First-principles data

monoclinic Mg₂Pt₂Ga₃ in C2/m
functional: r2SCAN
elastic constant (C44): 69.0 GPa
elastic constant (C55): 54.5 GPa
elastic constant (C66): 40.1 GPa
elastic constant (C15): 4.5 GPa
elastic constant (C25): -3.2 GPa
elastic constant (C35): 37.9 GPa

triclinic C₂₁H₁₈O₇ in P1
functional: r²SCAN+rVV10
elastic constant (C24): 0.0 GPa
elastic constant (C25): 1.3 GPa
elastic constant (C26): 1.7 GPa
elastic constant (C34): 2.7 GPa
elastic constant (C35): 6.0 GPa
elastic constant (C36): 1.4 GPa

orthorhombic Cu₅Al₃ in Cmmm
functional: r2SCAN
elastic constant (C44): 22.0 GPa
elastic constant (C55): 117 GPa
elastic constant (C66): 124 GPa

Bi2ScRhO6 in P21/c
functional: r2SCAN
elastic constant (C46): 0.3 GPa

orthorhombic LaYGe₂ in Pmc2₁
functional: r2SCAN
elastic constant (C44): 42.3 GPa
elastic constant (C55): 73.8 GPa
elastic constant (C66): 41.9 GPa

tetragonal Rh₃Ga₂Al in P4/mmm
functional: r2SCAN
elastic constant (C11): 316 GPa
elastic constant (C12): 163 GPa
elastic constant (C13): 162 GPa
elastic constant (C33): 317 GPa
elastic constant (C44): 98.0 GPa
elastic constant (C66): 99.0 GPa

BaAu2BiSb in P21/m
functional: r²SCAN+rVV10
elastic constant (C46): 0.6 GPa

triclinic C₆H₆ClCuNO₃ in P1̄
functional: r²SCAN+rVV10
elastic constant (C24): -49.7 GPa
elastic constant (C25): -7.7 GPa
elastic constant (C26): 14.8 GPa
elastic constant (C34): -28.8 GPa
elastic constant (C35): -1.3 GPa
elastic constant (C36): 11.0 GPa

triclinic C₃₀H₂₂N₈O₂ in P1̄
functional: r²SCAN+rVV10
elastic constant (C24): 5.0 GPa
elastic constant (C25): 3.1 GPa
elastic constant (C26): 4.6 GPa
elastic constant (C34): 9.1 GPa
elastic constant (C35): -0.7 GPa
elastic constant (C36): 2.4 GPa

rhombohedral Ni₂MnRhO₆ in R3
functional: r²SCAN+U
elastic constant (C15): 11.4 GPa

C14H18N4O4S2 in P-1
functional: r²SCAN+rVV10
elastic constant (C44): 6.1 GPa
elastic constant (C55): 7.3 GPa
elastic constant (C66): 6.8 GPa
elastic constant (C14): 0.2 GPa
elastic constant (C15): -5.2 GPa
elastic constant (C16): 1.2 GPa

triclinic La₃MgTi₄O₁₂ in P1
functional: r²SCAN+U
elastic constant (C24): 1.7 GPa
elastic constant (C25): -3.7 GPa
elastic constant (C26): 11.0 GPa
elastic constant (C34): -5.2 GPa
elastic constant (C35): 15.5 GPa
elastic constant (C36): 13.7 GPa

YNiCu in Pmma
functional: r2SCAN
elastic constant (C11): 149 GPa
elastic constant (C12): 69.5 GPa
elastic constant (C13): 106 GPa
elastic constant (C22): 106 GPa
elastic constant (C23): 73.3 GPa
elastic constant (C33): 147 GPa

YbCdPb in P-62m
functional: r2SCAN
elastic constant (C11): 71.4 GPa
elastic constant (C12): 33.3 GPa
elastic constant (C13): 36.4 GPa
elastic constant (C33): 76.1 GPa
elastic constant (C44): 28.9 GPa

orthorhombic CaRhIr₂B₂ in Cmmm
functional: r2SCAN
elastic constant (C44): 116 GPa
elastic constant (C55): 128 GPa
elastic constant (C66): 118 GPa

Sr2ZnN2 in I4/mmm
functional: r2SCAN
elastic constant (C11): 128 GPa
elastic constant (C12): 33.0 GPa
elastic constant (C13): 39.5 GPa
elastic constant (C33): 184 GPa
elastic constant (C44): 23.0 GPa
elastic constant (C66): 50.3 GPa

Y2Ni3Ga4Al in P-4m2
functional: r2SCAN
elastic constant (C11): 159 GPa
elastic constant (C12): 77.0 GPa
elastic constant (C13): 97.1 GPa
elastic constant (C33): 166 GPa
elastic constant (C44): 53.1 GPa
elastic constant (C66): 39.9 GPa

orthorhombic DyAsTe in Pnma
functional: r2SCAN
elastic constant (C11): 127 GPa
elastic constant (C12): 54.2 GPa
elastic constant (C13): 37.8 GPa
elastic constant (C22): 131 GPa
elastic constant (C23): 37.3 GPa
elastic constant (C33): 121 GPa

orthorhombic Sr₄AlSi₃ in Pmm2
functional: r2SCAN
elastic constant (C44): 29.5 GPa
elastic constant (C55): 27.9 GPa
elastic constant (C66): 42.3 GPa

tetragonal BaNdMn₂O₅ in P4/mmm
functional: r²SCAN+U
elastic constant (C11): 264 GPa
elastic constant (C12): 141 GPa
elastic constant (C13): 62.0 GPa
elastic constant (C33): 181 GPa
elastic constant (C44): 61.4 GPa
elastic constant (C66): 114 GPa

orthorhombic LaAu₃Zn₂ in Cmcm
functional: r2SCAN
elastic constant (C11): 103 GPa
elastic constant (C12): 70.3 GPa
elastic constant (C13): 72.9 GPa
elastic constant (C22): 93.5 GPa
elastic constant (C23): 79.3 GPa
elastic constant (C33): 142 GPa

rhombohedral Bi₂TeSe₂ in R3m
functional: r²SCAN+rVV10
elastic constant (C11): 81.0 GPa
elastic constant (C12): 22.3 GPa
elastic constant (C13): 18.9 GPa
elastic constant (C33): 34.3 GPa
elastic constant (C44): 18.0 GPa
elastic constant (C14): -9.2 GPa

monoclinic CdC₄N₂H₄Cl₂ in C2/m
functional: r²SCAN+rVV10
elastic constant (C44): 4.4 GPa
elastic constant (C55): 10.3 GPa
elastic constant (C66): 6.9 GPa
elastic constant (C15): -7.7 GPa
elastic constant (C25): 2.3 GPa
elastic constant (C35): -1.9 GPa

cubic Sc₆Sn₂B in Fm3̄m
functional: r2SCAN
elastic constant (C11): 119 GPa
elastic constant (C12): 52.0 GPa
elastic constant (C44): 59.1 GPa